Simulation summary

crystal  symmetry  case  method  remark  result
corundum (Al₂O₃)  -  Y–Cl complex (Y_Al–Cl_O), defect charge 0, electron spin 1/2, point symmetry ~C1  hybrid DFT (HSE06)  this charge is never the stable one  total net spin on aluminum atoms 0.11 electrons; total net spin on chlorine atoms 0.09 electrons; total net spin on oxygen atoms 0.31 electrons; total net spin on yttrium atoms 0.49 electrons
diamond (C)  -  S–Al complex (S_C–Al_C), net charge 0, electron spin 1/2, roughly Cs local symmetry  DD-PBE0 on HSE06 geometries  -  total net spin on aluminum atoms 0.00 electrons; total net spin on carbon atoms 0.68 electrons; total net spin on sulfur atoms 0.32 electrons
wurtzite AlN  P6₃mc, no. 186  C–C complex (C_N–C_N), net charge +1, electron spin 1/2, roughly Cs local symmetry  r2SCAN on HSE06 geometries  this charge is never the stable one  total net spin on aluminum atoms 0.22 electrons; total net spin on carbon atoms 0.63 electrons; total net spin on nitrogen atoms 0.15 electrons